GGA-PBEsol gives RbK₂LaCl₆ (R3) (+3% uniaxial strain parallel to [0001]) an energy difference ΔE with respect to the unstrained lattice of 0.968 meV atom⁻¹ and an axial stress under uniaxial loading (tensile positive) of 0.300 GPa.
GGA-PBEsol predicts that CaPtPb₂O₆ (Cmmm) (+4.5% uniaxial strain parallel to [100]) (remark: without LO-TO splitting) has a highest-frequency Γ mode without LO–TO splitting of 592 cm-1.
DFT-LDA gives L12 Ag₃In an electronic density of states near the Fermi level (within about 0.2 eV) of 0.308 states/eV per atom and a ⟨vF⟩ of 11.93 10⁵ m/s.
PBEsol0 predicts that NaAgLiSb (P63mc) has a V/N of 21.3 Å³ per atom.